{"compound": "Ba2Sr2Ni8V8O31F", "space_group": "P1", "method": "r2SCAN+U", "bulk modulus [GPa]": 98}
{"compound": "BaMg₅Ge₃", "space_group": "Pnma, orthorhombic", "method": "r²SCAN", "bulk modulus [GPa]": 50}
{"compound": "Rh₃In₅GaTe", "space_group": "Fmm2, orthorhombic", "method": "r²SCAN", "bulk modulus [GPa]": 104}
{"compound": "BiGaHf₂Ti₄O₁₆", "space_group": "P2/c, monoclinic", "method": "r2SCAN+rVV10", "bulk modulus [GPa]": 197}
{"compound": "InTe", "space_group": "Fm-3m", "method": "r2SCAN+rVV10", "bulk modulus [GPa]": 49, "experimental value": "bulk modulus 69.7 GPa (6-coordinate)"}
{"compound": "RbTi₂O₄", "space_group": "P1̄, triclinic", "method": "r²SCAN", "bulk modulus [GPa]": 88}
{"compound": "NbBC", "space_group": "Cmcm", "method": "r²SCAN", "bulk modulus [GPa]": 288}
{"compound": "Ti₅O₇", "space_group": "C2/m, monoclinic", "method": "r²SCAN", "bulk modulus [GPa]": 211}
{"compound": "Cu₃Au₄Al₇O₁₄", "space_group": "R3̄m, rhombohedral", "method": "r²SCAN", "bulk modulus [GPa]": 193}
{"compound": "TaNbSi", "space_group": "Pnma", "method": "r²SCAN", "bulk modulus [GPa]": 208}
{"compound": "Cu₄Be₃Sn", "space_group": "P4/nmm, tetragonal", "method": "r2SCAN+rVV10", "bulk modulus [GPa]": 100}
{"compound": "V₂Tc₂Si", "space_group": "I4/mmm, tetragonal", "method": "r²SCAN", "bulk modulus [GPa]": 254}